| compound | system | method | remark | lowest segregation energy, referenced to a substitutional site in bulk Ru (negative values favour segregation) [eV] |
|---|---|---|---|---|
| hcp-Ru STGB (11-22)[1-100] with Mn solute | Γ = 1/0.95 atoms/nm² | RPBE | the same calculation in r2SCAN missed its lab check | -0.08 |